First-principles data

* Fe5Si3 (space group P6_3/mcm, hexagonal), Li incorporated on the Fe sublattice (LiFe) (15-fold site), 1/20 substitution: HSE06 density of electronic states g(E) within roughly 0.4 eV on either side of the Fermi level 0.245 states/eV per atom, spin polarization near the Fermi level -20.34 %, total magnetization of the cell 38.37 μ_B, largest single-site spin moment (m_max) 2.590 μ_B
* S7SeTaW3 (space group Pm, monoclinic), neutral Se on the S site (SeS) (site 2 of 7), cell size N_atoms = 24: r2SCAN+D3(BJ) density of electronic states g(E) within roughly 0.4 eV on either side of the Fermi level 0.258 states/eV per atom
* S4SeY4 (space group P-1, triclinic): BEEF-vdW density of electronic states g(E) within roughly 0.4 eV on either side of the Fermi level 0.371 states/eV per atom
* La5Pb3S (space group P6_3/mcm, hexagonal), neutral interstitial S (S_i), cell size N_atoms = 36: HSE06 density of electronic states g(E) within roughly 0.4 eV on either side of the Fermi level 0.458 states/eV per atom
* Fe2GePdPtSi (space group P4mm, tetragonal): PBEsol density of electronic states g(E) within roughly 0.4 eV on either side of the Fermi level 0.703 states/eV per atom, spin polarization near the Fermi level -66.37 %, largest single-site spin moment (m_max) 1.846 μ_B
* VRh (space group P4/mmm), Nb substituting for Rh, 1 in 16: r2SCAN-L density of electronic states g(E) within roughly 0.4 eV on either side of the Fermi level 1.024 states/eV per atom
* Al3Hf2Ru (space group R-3m, rhombohedral), neutral Hf monovacancy (VHf), cell size N_atoms = 24: LAK density of electronic states g(E) within roughly 0.4 eV on either side of the Fermi level 0.621 states/eV per atom
* AuIr2Si2 (space group I4/mmm, tetragonal), Sb incorporated on the Si sublattice (SbSi), 1/18 substitution: HSE06 density of electronic states g(E) within roughly 0.4 eV on either side of the Fermi level 0.150 states/eV per atom
* Ca2Zn3Ga4Al (space group P-4m2), neutral Ca interstitial, 30-atom cell: r2SCAN+SOC density of electronic states g(E) within roughly 0.4 eV on either side of the Fermi level 0.229 states/eV per atom
* ordered Sn0.6Ge0.1Si0.3 (space group P1, triclinic), neutral Si on the Sn site (SiSn) (site 4 of 6), cell size N_atoms = 30: r2SCAN density of electronic states g(E) within roughly 0.4 eV on either side of the Fermi level 0.104 states/eV per atom
* Hf3Ti2Se9Te (space group P3m1), neutral Hf vacancy (site 1 of 3), 45-atom cell: HSE06+D3(BJ) density of electronic states g(E) within roughly 0.4 eV on either side of the Fermi level 0.224 states/eV per atom
* SiTi3 (space group Cmcm, orthorhombic), Ge incorporated on the Si sublattice (GeSi), 1/8 substitution: PBEsol density of electronic states g(E) within roughly 0.4 eV on either side of the Fermi level 1.069 states/eV per atom